compound; case; functional; remark; result
cyclo[CH(CH3)CH2CH2CH2CH2] surface species on ruthenium (0001); -; optB88-vdW//rev-vdW-DF2; the same calculation in rev-vdW-DF2 missed its lab check; "E_ads (negative if bound) -0.85 eV; ΔE_form (ref. CH4(g) and H2(g)) 3.17 eV"
Ta(NMe2)5 adsorbed on a free monolayer of MoS2; coverage 0.72 per nm², intact; rev-vdW-DF2//r2SCAN+rVV10; not checked against measurements; adsorption energy E_ads (negative = exothermic) -0.77 eV